Calculated properties

r2SCAN+D4 predicts that CN2S2Cl2 [P2/c] has a heat of formation of 0.1 eV per atom.

r2SCAN+rVV10 gives HfAg2Tl2Se4 [C222] a theoretical electronic band gap of 1.6 eV.

HSE06 gives half-Heusler SnPdTi [F-43m] a theoretical smallest valence-to-conduction band separation at the same k-point of 1.65 eV.

r2SCAN+rVV10 predicts that Y3Gd2P4 [R-3m] has a calculated density of 5.23 g/cm3, a ΔE vs. competing phases of 27 meV atom⁻¹, an E_coh of 5.61 eV per atom and a N(E_F) of 0.34 per eV per atom.